Task: estimate the r2SCAN result for a neutral Sb vacancy defect (site 2 of 2) in Al₄PAsSb₂ (I4̄) (40-atom supercell).
Answer: mean radial shift ⟨Δr⟩ of the defect's first neighbours (negative if inward) -0.287 Å and maximum change in position of a host atom 0.324 Å

Task: estimate the r2SCAN+rVV10 result for Co substituting for Ir in IrNi6Cu (P4/mmm) (1 in 4).
Answer: density of states within about 0.4 eV of the Fermi energy 0.997 states/eV per atom, spin polarisation of the electronic states near the Fermi level -54.89 %, M_tot per cell 21.22 μ_B and maximum local spin moment 2.090 μ_B

Task: estimate the r2SCAN result for a substitutional Hf impurity at the La site in La₂SrS₂F₄ (I4/mmm) (site fraction 1/10).
Answer: lattice parameter a 4.040 Å, cell parameter along the c axis 19.67 Å, average distance from the dopant site to its 9 nearest neighbors 2.700 Å and ΔV/V (per-atom volumes) -1.426 %

Q: What does PBEsol+DMFT give for PdFe₁₅ (Pm3̄m)?
A: The largest local d moment surviving at long times in the paramagnet is 2.087 μ_B and the maximum equal-time d-shell moment is 2.512 μ_B.